DFT results

We ran PBEsol on N substituting for C in rock-salt NbC in Fm-3m (3.7% N) and found that its unit-cell edge length a is 4.448 angstrom, its average of the 6 shortest interatomic distances from the doping site is 2.266 angstrom and its relative change in volume per atom is -0.107 %.

When Sn substituting for Fe in FeNbO4 in F222 (1 in 8) is calculated with PBE, the unit-cell edge length a is 5.483 angstrom, the unit-cell edge length b is 5.485 angstrom, the cell parameter along the c axis is 10.18 angstrom, the average of the 6 shortest interatomic distances from the doping site is 2.102 angstrom and the relative change in volume per atom is 1.641 %.